Simulation summary

Q: What does r2SCAN give for the (001) surface of Sc4AsSe4 [I4/m]?
A: The work function is 3.79 eV.